With DFT-r2SCAN, we obtain for an In atom (bonded to 5 O; 3.52 Å from the defect) at an O vacancy holding one H (charge +1; as H on metal; the missing O was bonded to 1 In, 1 Ga and 1 Zn; nearest metals In at 1.9 Å, Ga at 2.3 Å, Zn at 2.4 Å, In at 2.8 Å and In at 3.4 Å) in glassy InGaZnO4 (remark: not checked against measurements; a learned potential made the glass; without the cell's charged background, about 0.2 eV higher per unit of positive charge; with the core hole its sign may differ) an initial-state In 1s binding-energy shift (relative to its element's mean in the defect-free film) of 0.21 eV and an initial-state In 1s binding-energy shift (relative to the same atom without the defect) of 0.05 eV.